[HSE06 ΔSCF on r2SCAN geometries] indium gallium zinc oxide InGaZnO4 (P2/m), Sn_In center, Ga and Zn ordered in rows, charge +1, on the In site with 6 O at 2.17 to 2.23 Å, atom: Sn with 6 O at 2.08 to 2.13 Å, part of the defect (remark: such values missed their lab check, which had only other elements): Sn 3d binding energy minus that of tin substituting for gallium in charge state +1 = -0.30 eV
[r2SCAN ΔSCF] rutile SnO2 (P42/mnm), F on O's site next to Zn on Sn's site, charge -1, atom: Sn with 5 O at 1.99 to 2.09 Å and 1 F at 2.13 Å, 2.1 Å from the defect (remark: such values missed their lab check, which had only other elements): Sn 3d XPS chemical shift relative to the defect-free host = -0.12 eV, Sn 3d BE shift due to initial-state effects, relative to the perfect lattice = -0.15 eV, final-state term of the Sn 3d CLS (referenced to the defect-free bulk) = 0.03 eV
[PBEsol ΔSCF on r2SCAN geometries] alpha-quartz SiO2 (P3221), Sn on Si's site next to interstitial H, charge +1, atom: Sn with 4 O at 1.89 to 2.09 Å, part of the defect (remark: such values missed their lab check, which had only other elements): Sn 3d binding energy minus that of tin substituting for silicon in charge state 0 = 1.53 eV
[r2SCAN ΔSCF] alpha-SnO (P4/nmm), N on O's site, charge -1, atom: Sn with 1 N at 2.17 Å and 3 O at 2.27 to 2.28 Å, 2.2 Å from the defect (remark: such values missed their lab check, which had only other elements): Sn 3d XPS chemical shift relative to the defect-free host = -0.52 eV, Sn 3d BE shift due to initial-state effects, relative to the perfect lattice = -0.42 eV, final-state term of the Sn 3d CLS (referenced to the defect-free bulk) = -0.10 eV
[r2SCAN ΔSCF] m-HfO2, Sn_Hf-H_i, charge -1, atom: Sn with 7 O at 2.01 to 2.40 Å, part of the defect (remark: such values missed their lab check, which had only other elements): Sn 3d binding energy minus that of tin substituting for hafnium in charge state 0 = -0.36 eV, initial-state Sn 3d binding-energy shift with respect to the Sn_Hf defect with charge 0 = -0.31 eV, final-state relaxation contribution to the Sn 3d BE shift (reference: Sn on the Hf sublattice at charge 0) = -0.05 eV
[HSE06 ΔSCF on r2SCAN geometries] c-Si, Sn_Si-Cu_i, charge +1, atom: Sn with 4 Si at 2.53 to 2.59 Å and 1 Cu at 2.77 Å, part of the defect (remark: such values missed their lab check, which had only other elements; one k-point can split like atoms by about 0.3 eV): Sn 3d binding energy minus that of tin substituting for silicon in charge state 0 = 0.45 eV